First-principles data

crystal, case, method, remark, transition level below conduction band (+2/0) [eV], "transition level below conduction band (+2/0, with both charges kept at one site) [eV]"
oxygen vacancy (V_O) in amorphous indium gallium zinc oxide with In:Ga:Zn = 1:2:1, mean over 7 sites with 1 In + 2 Ga around the O site, HSE06, a learned potential made the glass; not checked against measurements; the RPA puts such levels lower in energy, 0.01, 0.09